crystal; case; method; closest chlorine–oxygen distance, charge state +1 [Å]; closest chlorine–oxygen distance, charge state -1 [Å]
monoclinic gallium oxide; chlorine interstitial; DD-RSH-CAM; 1.81; 2.34